Simulation summary

With DFT (r2SCAN), we obtain for Ta₃AsS₆ in P6₃22 an enthalpy of formation of -0.98 eV per atom.
Calculations on Zr₃Fe₃SiP₂ in P-62m (spin-restricted) with DFT (r2SCAN) yield an enthalpy of formation of -0.82 eV per atom.
Calculations on K₂NaMoO₅ in Pbcm with r2SCAN+U yield an enthalpy of formation of -1.87 eV per atom.
Calculations on In₁₉P₁₄Te₇ in P31m with r2SCAN+rVV10 yield an enthalpy of formation of -0.32 eV per atom.